Calculated properties

HSE06 hybrid DFT predicts that K2Cu2HfTe4 (#12) has a calculated least direct gap of 0.11 eV.